interstitial oxygen near the interface between Si4O5N2 and Si(001), 0.1 Å from interface 1 in a-Si4O5N2, bonded to 2 Si for q = 0 and to 2 Si for q = -2 by r²SCAN (remark: one site in one model; a metastable level in HSE06; its rebonding leaves an atom further out short of a bond; the same calculation in HSE06 missed its lab check) -> transition level above valence band of Si (-1/-2) 0.49 eV
monoclinic HfO2 (P21/c), W on Hf's site next to a vacancy of O, on the O site with 4 Hf neighbours at a mean 2.20 Å, net spin 1 μB at charge +1 and 2 μB at charge 0 by DD-r²SCAN -> mass-weighted displacement ΔQ between the charge states (+1/0) 2.01 amu^½ Å, largest displacement of an atom between the charge states (+1/0) 0.09 Å
Cl loss from Al(CH3)2Cl* to give Al(CH3)2* and Cl* on the Al-terminated (100) facet of RuAl already carrying 13.0 F adatoms per nm², cell cross-section 1.07 nm^2 by optB88-vdW//rev-vdW-DF2 (remark: the same calculation in rev-vdW-DF2 missed its lab check on clean surfaces' barriers; the layer rearranges into a higher form than its reference, and a lower one may exist; it binds differently on the clean surface) -> energy of the transition state less that on the clean surface, both relative to the gas 0.05 eV
(101)-oriented α-cristobalite SiO2 with a single-silanol surface concentration of 4.9 × 10¹⁴ cm⁻², surface O atom (bonded to Si, and to Si of the adsorbate; 0.1 Å above the adsorbate-free surface's top heavy atom) beside the adsorbed product of the step O-SiHCl2* + O3 → O-SiCl2(OOOH)* (earlier: SiHCl3 binds at O-H and loses Cl as HCl), θ = 0.61 nm⁻² by r²SCAN on r²SCAN+rVV10 geometries (remark: the product may have lower forms) -> Bader charge of O (ground state) -1.61 e, Bader charge of O (with the core hole, counting its charge) -0.91 e
bare amorphous-InGaZnO4 surface, band of the Al-O stretch of O bonded to Al and three Zn (mixed with the motion of the slab's own bonds; one mode per cell) at the reacting site before the step AlMe2* → AlMe* + Me* (earlier: AlMe3 monomer dissociates at its bond to Me), supercell cross-section 1.2 nm² by rev-vdW-DF2 (remark: not checked against measurements; one small patch, and a learned potential made the glass) -> infrared intensity (per cell, field normal to the surface) 1.7 km/mol
(001) face of silicon (2×1 structure, rest of the surface covered with H), band of the antisymmetric deformation of GeH3 bonded to Ge (2 modes per cell) at the reacting site after the step Ge2H6(g) → Ge2H5* + H* (at the two atoms of one dimer (bare Si and bare Si)), supercell cross-section 2.4 nm² by PBEsol (remark: not checked against measurements; the product may have lower forms; rough, from few k-points) -> infrared intensity (per cell, summed over both in-plane directions) 47 km/mol
clean GaAs(001)-c(4×4)α, reaction H2O(g) → OH* + H* (dissociative adsorption; OH goes to the Ga atom and H to the As atom) at the two atoms of one dimer (bare Ga and bare As), the dimer is the middle one of its block, 1.28 nm² cell by r²SCAN+rVV10 -> zero-point correction to the activation barrier (from the adsorbed state) -0.16 eV, zero-point correction to the transition-state energy (relative to the separated reactants) -0.07 eV, zero-point correction to the adsorption energy before reaction 0.09 eV, zero-point correction to the reaction energy (from the separated reactants to the product) -0.03 eV
amorphous In-Ga oxide (In:Ga = 1:5), Ga atom (with a share of the trapped electrons; neighbours O at 1.88, 1.88 and 1.93 Å; nearest metal Ga at 2.47 Å; 1.5 Å from the defect) at an O vacancy with one H 2.8 Å away (charge -1; as H on metal; the missing O was bonded to 3 Ga; the metals nearest to the vacant site are Ga at 1.5 Å, Ga at 1.7 Å, Ga at 2.2 Å, Ga at 3.2 Å and Ga at 3.3 Å) by HSE06 on r²SCAN geometries (remark: such values missed their lab check; a learned potential made the glass; metals trap two of the electrons, and in HSE06 such forms are almost never as stable as charge +1) -> quadrupole coupling C_Q of ⁷¹Ga -18.2 MHz, field-gradient asymmetry η 0.78
short-circuited TiN(111)/Hf0.5Zr0.5O2(001)/TiN(111) capacitor with a polar Pca2_1 film and N-terminated electrodes, 8 cation planes thick, ordered alloy, rock-salt TiN strained to fit the film, abrupt single-domain model, polarization counted from cubic fluorite, with 1 O removed for each outermost cation at its top interface, polarized toward the top interface by PBEsol with a finer k-mesh on r²SCAN+rVV10 geometries (remark: not checked against measurements; an electrode reconstructed; an electrode reconstructed in the reference capacitor; includes any change in the interface's reconstruction) -> energy change from the stoichiometric interface (relative to O2 at 0 K, uncorrected) 2.43 eV per O removed
indium antimonide (InSb) (#216), interstitial Li at the intrinsic stacking fault on (111), charge state +1, relative to its most stable bulk site on the lower-energy side of the polar fault by HSE06 on r²SCAN geometries (VASP) (remark: not checked against measurements; uncertain by about 0.005 eV from the potential step across the fault) -> site energy (1.6 Å from the fault's middle towards the anion face, beside 3 Sb) 0.094 eV, site energy (5.2 Å from the fault's middle towards the anion face, beside 4 Sb) -0.004 eV
Al(iPr-amd)(C2H5) adsorbed on Al/Cu-terminated η2-CuAl(001) (axes b < c < a), iPr-amd: N,N'-diisopropylacetamidinate by RPBE//rev-vdW-DF2 (remark: the same calculation in rev-vdW-DF2 missed its lab check) -> formation energy (against Al(s), CH4(g), NH3(g) and H2(g)) 9.30 eV
adsorbed H2O on Ru(10-15) (cyclopentadienyl precoverage 1.8 nm⁻²), cell cross-section 1.69 nm^2 by RPBE//rev-vdW-DF2 (remark: the same calculation in rev-vdW-DF2 missed its lab check on clean surfaces) -> adsorption energy (negative if bound) -0.20 eV
amorphous-phase Al3V, MQ model, ferromagnetic initialisation, without lattice vibrations, both spin channels conducting in parallel by r²SCAN + Kubo-Greenwood on PBEsol geometries (remark: the same calculation in PBEsol missed its lab check on glasses; spin mixing could raise it; some moments ended antiparallel, which may not be the lowest order; this functional tends to overestimate metals' moments; a learned potential made the glass) -> residual resistivity 182 μΩ cm
GeSe2 in the amorphous state, reaction Ge-Se + NH3 → Ge-NH2 + H-Se of one molecule with one Ge-Se bond, for cleavage of one 2.4 Å bond selected for a low transition-state energy, where the attacked Ge has 4 Se neighbors and the departing Se has 2 Ge neighbors, with an Ge–Se–Ge angle of 79° by r²SCAN on r²SCAN+rVV10 geometries (remark: the same calculation in r2SCAN+rVV10 missed its lab check on reaction energies; a learned potential made the glass) -> reaction energy (from the free gas and the empty glass, negative if favourable) 0.39 eV
the aqueous cleavage of the Si-O bond of SiF-O at a corner of the prism Si6O9, on the edge between its two triangles, whose other corners bear H (a cluster model of SiO2) by H3PO4, 3 further explicit waters, etchant at 1 mol/L, associative path by LC-ωPBE-D3(BJ)/SMD//B3LYP-D4 (remark: this method missed its lab check; the change with temperature is unreliable; the vibrations don't confirm a saddle) -> log10 of the Eyring rate per bond in s⁻¹ (80 °C, 1 mol/L of etchant) 1.4, log10 of the Eyring rate per bond in s⁻¹ (160 °C, 1 mol/L of etchant) 1.5
adsorbate-free Mo(110), band of the umbrella of CH3 bonded to Mo and Si (mixed with the antisymmetric deformation of CH3 bonded to Mo and Si; 2 modes per cell) at the reacting site before the step F* + SiMe3* → SiMe3F (earlier: SiMe3F dissociates at its bond to F), supercell cross-section 1.1 nm² by r²SCAN+rVV10 (remark: not checked against measurements) -> infrared intensity (per cell, field normal to the surface) 2.5 km/mol